First-principles data

We ran HSE06 on a neutral Ga-site vacancy (V_Ga) (5-fold site) in YSc5Ga2N8 [Cm, no. 8] (48-atom supercell, referenced to the pure elements) (remark: doubtful: it includes the strain energy of another functional's geometry) and found that its formation energy is 6.71 eV. When neutral interstitial La (La_i) in LaRuIrP2 [P4/nmm, no. 129] (30-atom supercell, referenced to the pure elements) is calculated with PET-OMAD-S (machine-learned potential), the formation energy is 4.98 eV. We ran rev-vdW-DF2 on neutral interstitial In (In_i) in In5As4Sb [Cm, no. 8] (30-atom supercell, referenced to the pure elements) (remark: doubtful: it includes the strain energy of another functional's geometry) and found that its formation energy is 2.15 eV. When a neutral S vacancy (4-fold site) in In3S4 [P-1] (35-atom cell, In-rich) is calculated with r2SCAN+D3(BJ), the formation energy is 0.61 eV.